[r²SCAN] orthorhombic TiTa3Nb2 (Cmmm): states at the Fermi level per eV per atom of its element (Ti 3d) = 1.39, states at the Fermi level per eV per atom of its element (Ta 5d) = 1.04, states at the Fermi level per eV per atom of its element (Nb 4d) = 1.11
[r²SCAN] monoclinic Pd2Cu3Zn (C2/m): permittivity at 633 nm (ε1) = -10, permittivity at 633 nm (ε2) = 14
[r²SCAN+rVV10] rhombohedral Cu3Pt3Te8 (R-3m): permittivity at 633 nm (ε1) = 2.3, permittivity at 633 nm (ε2) = 17
[r²SCAN+rVV10] C5H8AgBrN2 (C2/m): mean Bader charge (Ag) = 0.36 e, mean Bader charge (C) = 0.45 e, mean Bader charge (N) = -1.34 e, mean Bader charge (H) = 0.08 e, mean Bader charge (Br) = -0.59 e
[HSE06] monoclinic K2TlCrCl8 (P2/m): sizes of the largest moments within atomic spheres (Cr) = 2.74 μB
[r²SCAN] tetragonal Sc2MgPd4In (P4/mmm): wavelength (dip in reflectance) = 400 nm, reflectance (dip in reflectance) = 34 %
[r²SCAN+rVV10] tetragonal Rb2TcI2Cl4 (I4/mmm): electron mass (in the ab plane) = 6.0 m_e, electron mass (along c) = 9.4 m_e
[r²SCAN] hexagonal TiPtZn (P-62m): field gradient Vzz (Ti) = -1.71 ×10²¹ V/m², field gradient's asymmetry (Ti) = 0.15, quadrupole coupling size (Ti) = 10.2 MHz, highest NQR line (Ti) = 2.18 MHz, field gradient Vzz (Zn) = 4.46 ×10²¹ V/m², field gradient's asymmetry (Zn) = 0.37
[r²SCAN] tetragonal TiNiPdZn (I-4m2): interband ε2 (3 eV) = 18, interband ε2 (5 eV) = 7.8
[r²SCAN] trigonal Cs2PdPoO6 (P-3m1): electron effective mass = 3.50 m_e
[r²SCAN] monoclinic Sc2Ru3Al2 (C2/m): mean Bader charge (Sc) = 1.52 e, mean Bader charge (Ru) = -1.88 e, mean Bader charge (Al) = 1.30 e
[r²SCAN] Ti2CoIr2PdAl2 (P-4m2): elastic constant (C11) = 336 GPa, elastic constant (C12) = 101 GPa, elastic constant (C13) = 189 GPa, elastic constant (C33) = 251 GPa, elastic constant (C44) = 121 GPa, elastic constant (C66) = 41.1 GPa
[r²SCAN+rVV10] monoclinic Cs2NaTlI4 (P2/m): hole mass (at 2° from a) = 1.0 m_e, hole mass (along b) = 2.4 m_e, hole mass (at 2° from the normal to the ab plane) = 3.1 m_e
[r²SCAN] RhIr4Al5 (P4/mmm), 193Ir Mössbauer spectrum: mean isomer shift against Ir metal = -0.51 mm/s
[r²SCAN shifted to the HSE06 gap with spin–orbit coupling] monoclinic Rb2CaPbCl6 (P21/c): refractive index at long wavelengths = 1.75, electronic permittivity = 3.08, refractive index at 589 nm = 1.79, birefringence at long wavelengths = 0.008, birefringence at 589 nm = 0.009, Abbe number = 26
[r²SCAN+U shifted to the HSE06 gap] triclinic CuNiP2O7 (P-1): refractive index at long wavelengths = 1.75, electronic permittivity = 3.05, refractive index at 589 nm = 1.77, birefringence at long wavelengths = 0.123, birefringence at 589 nm = 0.143, Abbe number = 34
[r²SCAN] orthorhombic Pr3Os (Pnma): formation energy = -0.08 eV/atom
[r²SCAN] orthorhombic Y2PdPtGa4 (Amm2): permittivity at 633 nm (ε1) = -2.1, permittivity at 633 nm (ε2) = 20
[r²SCAN with spin–orbit coupling] orthorhombic RbHg2InS4 (I222): valence spin splitting = 26 meV, conduction spin splitting = 0.00 meV, conduction spin splitting coefficient α = 0.16 eV Å
[r²SCAN+rVV10] orthorhombic CsEr3Se5 (Pnma) (remark: 4f levels left out): energy above hull = 0.0 meV/atom, density = 6.32 g/cm³
[r²SCAN] monoclinic SrPd2Sn3 (C2/m): nearest neighbours (Pd–Sn) = 2.68 Å, nearest neighbours (Sr–Pd) = 3.30 Å, nearest neighbours (Sr–Sn) = 3.37 Å
[r²SCAN] hexagonal Hf4AuPN2 (P-6m2): absorption of a small sphere in water (400 to 700 nm) = 19 μm²/μm³, absorption of a small sphere in water (700 to 1350 nm) = 4.3 μm²/μm³
[r²SCAN+rVV10] orthorhombic Ba2CaSe3 (Fddd): mean Bader basin volume (Ba) = 27.7 Å³, mean Bader basin volume (Ca) = 15.0 Å³, mean Bader basin volume (Se) = 41.6 Å³
[r²SCAN+rVV10] rhombohedral Li3Y3NpTe8 (R-3m): electron mass (in the ab plane) = 3.1 m_e, electron mass (along c) = 26 m_e
[r²SCAN+rVV10] tetragonal Ba7Bi2SbO2 (I4/mmm): states at the Fermi level = 0.38 per eV per atom
[r²SCAN shifted to the HSE06 gap] PtSiP (Pbca): refractive index at 589 nm (along a) = 4.49, refractive index at 589 nm (along b) = 4.42, refractive index at 589 nm (along c) = 4.83
[r²SCAN+U] MgMn6SiO12 (I41/acd): volume = 10.4 Å³/atom
[r²SCAN] PuNi4 (C2/m): mean Bader basin volume (Pu) = 18.5 Å³, mean Bader basin volume (Ni) = 12.3 Å³
[r²SCAN] orthorhombic LaIrSn2 (Cmcm), 193Ir Mössbauer spectrum: isomer shift against Ir metal (Ir) = -0.02 mm/s
[r²SCAN] Cu4Zn4Ga (I4/mmm): states at the Fermi level per eV per atom of its element (Cu 3d) = 0.069, states at the Fermi level per eV per atom of its element (Zn 3d) = 0.007, states at the Fermi level per eV per atom of its element (Ga 4s) = 0.057, states at the Fermi level per eV per atom of its element (Ga 4p) = 0.43
[r²SCAN] hexagonal Mg3Hg (P63/mmc): mean Bader charge (Mg) = 1.41 e, mean Bader charge (Hg) = -4.24 e
[r²SCAN shifted to the HSE06 gap] monoclinic Cs2BeO2 (C2/m): refractive index at 589 nm (at 15° from c) = 1.71, refractive index at 589 nm (along b) = 1.72, refractive index at 589 nm (at 59° from a) = 1.81